Calculated properties

Calculations on the phosphorus-phosphorus pair (P_{Si}–P_{Si}) in hafnon (hafnium(IV) silicate) (charge +1, spin 1/2, about C1 symmetry, nucleus: O with 1 P at 1.68 Å and 2 Hf at 2.13 to 2.15 Å, 1.68 Å from the atom with the most spin) with PBEsol on HSE06 geometries (remark: this charge is never the stable one) yield a Fermi contact hyperfine coupling a_iso of ¹⁷O of -137 MHz, an anisotropic part b of the ¹⁷O hyperfine interaction (A∥ = a_iso + 2b) of -24.4 MHz, a ¹⁷O quadrupolar coupling constant C_Q of -3.90 MHz and a site spin magnetisation (Voronoi-cell integration) of 0.161 electrons.

With optB88-vdW//rev-vdW-DF2, we obtain for MoOF4* → MoF4* + O* on Mo(110) precovered with 14.3 Al/nm² (slab cell with a surface area of 1.12 nm²) (remark: the same calculation in rev-vdW-DF2 missed its lab check on clean surfaces' barriers; the barrier may be far too high, as the path may not begin at the reactant's lowest pose; the barrier may be far too high, as the top wasn't joined to the reactant; no saddle, as the path falls straight to the products) an apparent barrier along the proposed path, referenced to the gas-phase reactant of -3.19 eV.

With r²SCAN ΔSCF on r²SCAN+rVV10 geometries, we obtain for a C atom (in C5HF6O2; bonded to 3 F and C; C-F 1.33 to 1.35 Å, C-C 1.54 Å) of reacted hexafluoroacetylacetone (enol) (split into C5HF6O2 (on Y) and H (on O)) on fluorinated bixbyite-type Y2O3(111) with 3.1 F atoms/nm² in bridge sites (coverage 0.52 × 10¹⁴ cm⁻²) (remark: its lab check passed, but had no case like this; other products may be lower; less sure, as electrons probably drifted into a level that the hole pulls down) a binding energy E_b of the carbon 1s level with respect to the vacuum level of the surface without adsorbates (calibrated to one measured line) of 297.46 eV.

Calculations on the recoil ejection of Cu from the surface of initially bare Cu(111), then modified (added H: 4.6 per nm²) (kick along the outward normal to the Cu atom, which has 9 Cu-Cu and 2 Cu-H bonds to the surface and lies 0.91 Å below the highest atom, 0.66 nm² cell at 0 K, one trajectory after a recoil of 5.359 eV) with r²SCAN molecular dynamics yield a magnetization integrated over the atomic spheres of the Cu at 13.99 fs of 0.00 μ_B, a magnetization integrated over the atomic spheres of the Cu at 27.19 fs of 0.00 μ_B, a magnetization integrated over the atomic spheres of the Cu at 40.39 fs of 0.00 μ_B, a magnetization integrated over the atomic spheres of the Cu at 55.79 fs of 0.00 μ_B, a magnetization integrated over the atomic spheres of the Cu at 73.39 fs of 0.00 μ_B and a magnetization integrated over the atomic spheres of the Cu at 97.59 fs of 0.00 μ_B.

With DFT-r2SCAN, we obtain for dissolved Ge in Nb2N (niobium subnitride) (space group P-31m, No. 162) (Δμ_i ≤ 0 and vacancy E_f ≥ 0 as the only bounds on the rich limits, no limits from other compounds) (remark: this method missed its lab check) an equilibrium E_a for Nb-vacancy-assisted diffusion from the ground-state site, Nb-rich of 6.23 eV and an equilibrium activation energy for diffusion by the Nb vacancy mechanism, relative to its most stable site (N-rich limit) of 3.81 eV.

Calculations on a technetium-on-silicon substitution in zinc-blende Si0.5Ge0.5 (space group F-43m, No. 216) (ordered alloy, lowest-energy configuration for each charge state) with DFT-HSE06 (remark: not checked against measurements) yield a (+1/0) charge transition level above the VBM at -1.5% hydrostatic volume change of 0.023 eV, a (+1/0) charge transition level above the VBM at +1.5% hydrostatic volume change of 0.055 eV and a CTL (+1/0) from the valence band edge at +1% strain, [110] uniaxial loading, most favourable orientation of 0.002 eV.

Calculations on the gas-phase conversion of TaI5 to Ta(OOH)I4 via protonolysis by H2O2 with release of HI with ωB97X-D3(BJ) yield an entropy of reaction at 298 K and 1 bar of -12.0 J/(mol K) and a ZPE contribution to the enthalpy of reaction of -9.0 kJ/mol.

Calculations on an osmium-on-germanium substitution in rutile germanium(IV) oxide (charge +1, spin 3/2, about D2h symmetry, nucleus: O with 3 Ge at 1.88 to 1.91 Å, 3.45 Å from the atom with the most spin, mean of 4 alike) with DFT-HSE06 (remark: the ground state is unsure) yield a smallest-magnitude principal value of the ¹⁷O hyperfine tensor of -2.14 MHz, a ¹⁷O HFC principal value A_ii (second largest in magnitude) of -2.33 MHz, a ¹⁷O principal hyperfine coupling constant (largest in magnitude) of -3.78 MHz and a core correction A_1c to the ¹⁷O Fermi-contact hyperfine coupling of 0.45 MHz.

With r²SCAN+rVV10, we obtain for the W_Hf–V_S complex in free-standing monolayer 1T-HfS2 (remark: such values missed their lab check) an acceptor level (0/−) above E_v of 1.73 eV, an acceptor level (0/−) below E_c of -0.10 eV and a vacuum-aligned ε(0/-1) of -4.98 eV.

Calculations on an extra Mn atom in amorphous HfSiO4 (charge 0, mean over cells' lowest sites) with PBEsol on r²SCAN geometries (remark: not checked against measurements; a learned potential made the glass) yield a solution energy with respect to elemental bulk Mn of 2.00 eV and an E_sol (ref. free Mn atom) of -2.55 eV.

Calculations on the tin-oxygen pair (Sn_{Hf}–O_{i}) in monoclinic hafnium(IV) oxide (charge +1, spin 1/2, about C1 symmetry, nucleus: Hf with 8 O at 2.09 to 2.27 Å, 2.16 Å from the atom with the most spin) with PBEsol on HSE06 geometries (remark: the isotropic part lacks core polarization) yield a ¹⁷⁷Hf isotropic hyperfine parameter a_iso of -12.5 MHz and a ¹⁷⁷Hf anisotropic hyperfine parameter b (A∥ = a + 2b) of -0.35 MHz.

With ωB97M-V/C-PCM//B3LYP-D4, we obtain for the hydrolytic scission of the Si–N linkage of SiF3-N(SiH3)2, a molecular model of silicon nitride, facilitated by F⁻ in aqueous medium (3 additional explicit H₂O, etchant at 1 mol L⁻¹, alternative pathway (associative) rather than the lowest found) (remark: this method missed its lab check; ωB97M-V's Si-N barriers are far below those from measured etch rates) a Gibbs free energy of activation ΔG‡ at 25 °C for the greatest climb from the reactants or any previously reached minimum of 40.4 kJ/mol.

With TASK on r²SCAN geometries, we obtain for Zn-doped AlSb (F-43m, 5.4×10²⁰ cm⁻³, 3.12% of Al sites substituted) (neutral dopant repeated periodically, cell clamped at the dopant-free r2SCAN+rVV10 lattice, SO coupling ignored) (remark: not checked against measurements) a depth of E_F below the valence-band edge for rigid undoped-host bands with the same hole count of 0.181 eV and a Fermi-level DOS of the undoped crystal in the rigid-band approximation (RBA) at the same hole density p of 4.5e+21 per eV per cm³.

With DFT-PBEsol, we obtain for the band of the O-H stretch of OH bonded to Hf and Si (one mode per cell) at the reacting site before the step Hf-O-H* + AlMe3 → Hf-O-AlMe2* + CH4 (earlier: HfCl4 binds at O-H and loses Cl as HCl, then H2O replaces the grafted group's Cl with OH, releasing HCl (three times)) on α-cristobalite SiO2(101) with 4.9 single silanols per nm² (1.6 nm² cell) (remark: not checked against measurements) an IR intensity per cell with the field normal to the surface of 23 km/mol.

Calculations on an O atom (bonded to 2 Ga and 1 Zn; 2.87 Å from the defect) at an O vacancy holding two H (charge 0; as two H on metals; the missing O was bonded to 1 Ga and 3 Zn; nearest metals Zn at 1.7 Å, Zn at 2.0 Å, Ga at 2.3 Å, Zn at 2.9 Å and Ga at 3.2 Å) in a-In–Ga–Zn–O with cation ratio In:Ga:Zn = 1:3:2 with HSE06 on r²SCAN geometries (remark: such values missed their lab check; a learned potential made the glass) yield a ¹⁷O NMR quadrupolar coupling parameter C_Q of 4.14 MHz.

With DLPNO-CCSD(T)/CBS//B3LYP-D4 plus ωB97M-V/SMD solvation, we obtain for the aqueous cleavage of the B-O bond of [BF3-OSiH3]⁻ (a cluster model of borosilicate glass) by acid hydrolysis with H3O⁺ (3 more waters included explicitly, 1 mol dm⁻³ etchant, proceeds directly with no adduct) (remark: this method missed its lab check; the change with temperature is unreliable) a log10 of the Eyring rate constant per bond (s⁻¹) at 80 °C and 1 M etchant of -2.4 and a log10 of the Eyring rate constant per bond (s⁻¹) at 160 °C and 1 M etchant of -0.9.

Calculations on a silver-on-zinc substitution in zinc-blende ZnSe (space group F-43m, No. 216) (total magnetization (μB): 1 for q = 0, 0 for q = -1) with DFT-r2SCAN yield a mass-weighted lattice relaxation ΔQ between the 0 and -1 charge states of 1.61 amu^½ Å and a largest atom displacement on changing charge state, 0/-1 of 0.06 angstrom.

Calculations on Mg-doped SiGe (F-43m, 7.3×10²⁰ cm⁻³, 3.12% of Ge sites substituted) (ordered alloy, neutral dopants in a periodic supercell, undoped r2SCAN lattice parameters, without SOC) with HSE06 on r²SCAN geometries (remark: not checked against measurements; unreliable, as the coarse k-mesh may polarize the carriers falsely; its carriers are neither clearly free nor bound) yield a minority-spin CBM minus majority-spin CBM of 0.017 eV.

Calculations on InSb (F-43m) with C on 6.25% of the Sb sites (9.0×10²⁰ cm⁻³) (periodic array of neutral dopants, at the undoped r2SCAN+rVV10 lattice, no spin-orbit coupling) with DFT-r2SCAN (remark: the same calculation in HSE06 missed its lab check; the doped cell's gap is inverted) yield a theoretical shift in bandgap energy from the undoped to the doped crystal (host-like band edges) of -0.344 eV.

Calculations on a C atom (bonded to H, 2 C and Ru; C-C 1.50 Å, C-Ru 2.16 Å) of intact adsorbed RuCp2 on uncovered (111) face of iridium (coverage 0.98 × 10¹⁴ cm⁻²) with PBEsol ΔSCF on r²SCAN+rVV10 geometries (remark: not checked against measurements; partly dissociated, with a bond stretched by over 18%; at best metastable, as a reacted form is lower) yield a C 1s core-level shift relative to C bonded to H, 2 C and Ru in gas-phase RuCp2 (adsorbate-free surface's work function added) of -0.86 eV.

Calculations on Ti diffusion along the Σ3 (112)[1-10] symmetric tilt grain boundary in fcc Al with DFT-r2SCAN (remark: this method missed its lab check) yield a diffusion barrier of the Ti_AlV_Al pair along [1-10] of 1.19 eV, a diffusion barrier of the Ti_AlV_Al pair along [11-1] of 1.52 eV, an E_m(Ti_i) along [1-10], interstitial or interstitialcy of 1.07 eV and an E_m(Ti_i) along [11-1], interstitial or interstitialcy of 1.30 eV.

Calculations on an osmium-on-cadmium substitution in zinc-blende cadmium(II) telluride (space group F-43m, No. 216) (charge +2, atom: Te with 1 Os at 2.55 Å and 3 Cd at 2.99 Å, 2.6 Å from the defect) with HSE06 ΔSCF on r²SCAN geometries (remark: such values missed their lab check, which had only other elements) yield a ΔBE(Te 3d) vs. defect-free bulk of 1.05 eV.

Calculations on TaSi2 (space group P6222) (C40 structure, in shear on (11-20) along [0001], other stresses relaxed) with DFT-r2SCAN yield a ΔV/V_0 at shear strain γ = 22.8% of 2.0 % and a ΔV/V_0 at shear strain γ = 24.5% of 2.4 %.

With r²SCAN+rVV10//rev-vdW-DF2, we obtain for (CH3)2NNH2* → CH3N(CH2)NH2* + H* on Rh(111) precovered with 6.0 Cl/nm² (slab cell with a surface area of 1.01 nm²) (remark: the same calculation in rev-vdW-DF2 missed its lab check on clean surfaces' barriers; any barrier to entering the layer is left out; the slab's lower magnetic state isn't used) an E_TS relative to the gas-phase reactant of -1.15 eV.